Calculated properties

Task: estimate the G0W0@ωB97X-D3(BJ)//ωB97X-D3(BJ) result for gaseous RuO2(OH) (name: hydroxodioxoruthenium) (remark: not checked against measurements).
Answer: binding energy of occupied level 13 (counted from the highest, with levels of like energy grouped) 17.9 eV, binding energy of occupied level 14 (counted from the highest, with levels of like energy grouped) 29.1 eV, binding energy of occupied level 15 (counted from the highest, with levels of like energy grouped) 29.8 eV and binding energy of occupied level 16 (counted from the highest, with levels of like energy grouped) 31.1 eV

Task: estimate the G0W0@ωB97X-D3(BJ)//ωB97X-D3(BJ) result for gaseous SnMe2(tBu) (name: (tert-butyl)dimethyltin) (remark: not checked against measurements).
Answer: binding energy of occupied level 13 (counted from the highest, with levels of like energy grouped) 15.0 eV, binding energy of occupied level 14 (counted from the highest, with levels of like energy grouped) 15.8 eV, binding energy of occupied level 15 (counted from the highest, with levels of like energy grouped) 18.0 eV, binding energy of occupied level 16 (counted from the highest, with levels of like energy grouped) 21.8 eV, binding energy of occupied level 17 (counted from the highest, with levels of like energy grouped) 22.2 eV and binding energy of occupied level 18 (counted from the highest, with levels of like energy grouped) 25.1 eV

Q: What does G0W0@ωB97X-D3(BJ)//ωB97X-D3(BJ) give for gaseous SiMe(NH2)2 (name: diamido(methyl)silicon) (remark: not checked against measurements)?
A: The binding energy of occupied level 13 (counted from the highest, with levels of like energy grouped) is 17.1 eV, the binding energy of occupied level 14 (counted from the highest, with levels of like energy grouped) is 22.3 eV, the binding energy of occupied level 15 (counted from the highest, with levels of like energy grouped) is 26.3 eV and the binding energy of occupied level 16 (counted from the highest, with levels of like energy grouped) is 26.9 eV.

Q: What does G0W0@ωB97X-D3(BJ)//ωB97X-D3(BJ) give for gaseous MoCl2(CO)3 (name: tricarbonyldichloromolybdenum) (remark: not checked against measurements; a ground state's spin is unsure)?
A: The binding energy of occupied level 13 (counted from the highest, with levels of like energy grouped) is 19.5 eV, the binding energy of occupied level 14 (counted from the highest, with levels of like energy grouped) is 20.0 eV, the binding energy of occupied level 15 (counted from the highest, with levels of like energy grouped) is 24.4 eV and the binding energy of occupied level 16 (counted from the highest, with levels of like energy grouped) is 35.6 eV.

Task: estimate the G0W0@ωB97X-D3(BJ)//ωB97X-D3(BJ) result for gaseous 4-NCC6H4NH2 (name: 4-aminobenzonitrile).
Answer: binding energy of occupied level 13 (counted from the highest, with levels of like energy grouped) 18.0 eV and binding energy of occupied level 14 (counted from the highest, with levels of like energy grouped) 18.4 eV

Q: What does G0W0@ωB97X-D3(BJ)//ωB97X-D3(BJ) give for gaseous TaF4(OSiMe3) (name: tetrafluoro(trimethylsiloxo)tantalum) (remark: not checked against measurements)?
A: The binding energy of occupied level 13 (counted from the highest, with levels of like energy grouped) is 15.7 eV, the binding energy of occupied level 14 (counted from the highest, with levels of like energy grouped) is 16.3 eV, the binding energy of occupied level 15 (counted from the highest, with levels of like energy grouped) is 16.6 eV, the binding energy of occupied level 16 (counted from the highest, with levels of like energy grouped) is 16.8 eV, the binding energy of occupied level 17 (counted from the highest, with levels of like energy grouped) is 17.2 eV and the binding energy of occupied level 18 (counted from the highest, with levels of like energy grouped) is 17.9 eV.

Task: estimate the G0W0@ωB97X-D3(BJ)//ωB97X-D3(BJ) result for gaseous CrO2Br (name: bromodioxochromium) (remark: not checked against measurements).
Answer: binding energy of occupied level 13 (counted from the highest, with levels of like energy grouped) 15.4 eV, binding energy of occupied level 14 (counted from the highest, with levels of like energy grouped) 24.6 eV, binding energy of occupied level 15 (counted from the highest, with levels of like energy grouped) 29.1 eV and binding energy of occupied level 16 (counted from the highest, with levels of like energy grouped) 29.7 eV

Task: estimate the G0W0@ωB97X-D3(BJ)//ωB97X-D3(BJ) result for gaseous CoI(CO)3 (name: tricarbonyliodocobalt) (remark: not checked against measurements; a ground state's spin is unsure).
Answer: binding energy of occupied level 13 (counted from the highest, with levels of like energy grouped) 17.3 eV, binding energy of occupied level 14 (counted from the highest, with levels of like energy grouped) 20.0 eV, binding energy of occupied level 15 (counted from the highest, with levels of like energy grouped) 20.0 eV, binding energy of occupied level 16 (counted from the highest, with levels of like energy grouped) 20.2 eV and binding energy of occupied level 17 (counted from the highest, with levels of like energy grouped) 36.2 eV